Computed values

formula, system, theory, remark, "core-level Hf 4f7/2 binding energy (from the vacuum level of the adsorbate-free surface, calibrated to one measured line) [eV]"
clean monoclinic HfO2(001) slab, "surface Hf atom (bonded to 4 O and 2 H, and to Si of the adsorbate; 0.8 Å below the adsorbate-free surface's top heavy atom) beside intact adsorbed SiH4, coverage 0.95 per nm²", r2SCAN ΔSCF on r2SCAN+rVV10 geometries, "its lab check passed, but had no case like this; the surface is metastable, as it has a lower form; its calibration, in a metal, may not carry over; at best metastable, as a reacted form is lower; a bond of the surface opens; less sure for a transition metal in a compound", 22.03